First-principles data

Q: What does r2SCAN give for tetragonal Al₆Ca₂O₁₁ in No. 136?
A: The volume per atom is 9 A^3/atom.

Q: What does r2SCAN+rVV10 give for the (100) surface plane of orthorhombic Rb₂GeCl₄ in No. 62?
A: The γ_surf is 0.2 J m-2.

Q: What does r2SCAN give for monoclinic Al₂MgSiP₄ in No. 7?
A: The E_form is -0.6 eV atom⁻¹.

Task: estimate the r2SCAN result for the (105) surface plane of orthorhombic SnAcGe in No. 74.
Answer: γ_surf 0.5 J m-2

Task: estimate the r2SCAN result for tetragonal IrBaGe in No. 129.
Answer: volume per atom 29 A^3/atom

As measured, Si (Fd-3m) has a cohesive energy of 450 kJ/mol (heat of vaporisation). As measured, Si (phase not stated) has a density of 2.33 g/cm³ (77 K).
Q: What does r2SCAN+rVV10 give for tetragonal Si in No. 92?
A: The crystallographic density D_x is 2.27 g cm⁻³ and the cohesive energy E_c is 4.76 eV atom⁻¹.

Task: estimate the r2SCAN result for Y2WO6 in C2/c.
Answer: electron self-trapping energy 0.73 eV, electron polaron level below the CBM 1.66 eV and E_ST (electron localised on a metal or metalloid) 0.73 eV

Experiment gives Nb2O5 (phase not stated) a formation enthalpy of -455.2 kcal/mol (298 K, combustion calorimetry).
Task: estimate the r2SCAN result for tetragonal Nb₂O₅ in No. 92.
Answer: E_form -2.9 eV atom⁻¹

Task: estimate the r2SCAN result for triclinic Gd₁₆Si₇O₄₀As in No. 1.
Answer: modulus of elasticity in tension 151 GPa

Task: estimate the r2SCAN result for orthorhombic TaZn₃N₄ in No. 31.
Answer: volume per atom 12 A^3/atom

In the lab, SnCdAs2 (I-42d) shows a Young's modulus of 75 GPa.
Task: estimate the r2SCAN+rVV10 result for monoclinic SnCdAs₂ in No. 10.
Answer: shear modulus of elasticity 18 GPa and modulus of elasticity in tension 44 GPa

Q: What does r2SCAN give for interstitial He in TiRhAl5 in P4/mmm (remark: in a cell of 14 atoms)?
A: The binding energy for single-He insertion is -1.65 eV and the volume change on inserting one He atom is 4.5 Å³.

Q: What does HSE06+D3 give for tetragonal BeCuAgSiTe₄ in No. 82?
A: The volume per atom is 25 A^3/atom.

Q: What does r2SCAN give for trigonal Sn₆NbZr₃Y₆ in No. 149?
A: The shear modulus of elasticity is 54 GPa and the modulus of elasticity in tension is 134 GPa.

Task: estimate the HSE06 result for orthorhombic AlInO₂ in No. 33.
Answer: E_form -2.1 eV atom⁻¹

Q: What does r2SCAN give for rhombohedral Zr₈Hf₄C₈S₅ in No. 160?
A: The E_form is -1.3 eV atom⁻¹.

Task: estimate the HSE06 result for tetragonal AlGaAgLiS₄ in No. 82.
Answer: E_form -1.0 eV atom⁻¹

Q: What does r2SCAN give for the (112̄0) surface plane of rhombohedral MnCuS₂ in No. 160?
A: The γ_surf is 0.5 J m-2.

Q: What does r2SCAN give for hexagonal YGe₃ in No. 193?
A: The magnetic moment is 0.0 μB/atom.

Q: What does r2SCAN+rVV10 give for Mg2SnS4 in Cmmm?
A: The volume per atom is 20 A^3/atom.

Task: estimate the r2SCAN result for tetragonal Al₅Ni₄ in No. 139.
Answer: magnetic moment 0.0 μB/atom

Task: estimate the r2SCAN+U result for triclinic V₅O₁₂ in No. 2.
Answer: volume per atom 12 A^3/atom

Task: estimate the r2SCAN result for orthorhombic Ga₆Ca₅O₁₄ in No. 36.
Answer: compression modulus 106 GPa

Q: What does r2SCAN give for Nb2Fe9Ni3P7 in P-6?
A: The E_form is -0.5 eV atom⁻¹.